First-principles data

B1 InN, strained +6.75% in shear between [110] and [001] by r2SCAN+D3(BJ) -> E_strain 24.24 meV/atom, shear component of the stress tensor 9.194 GPa